Computed values

formula	system	functional	remark	parent-crystal ΔE vs. bulk monoclinic (P21/c) [meV per cation]
a free-standing (001) film of 8 cation layers cut from tetragonal (P42/nmc) Hf0.5Zr0.5O2	indexed on a 3.6 × 3.6 × 5.2 Å cell, Hf and Zr in alternate planes, with 2 H2O taken up on each face per 26 Å² cell	PBEsol on r2SCAN+rVV10 geometries	not checked against measurements	106.7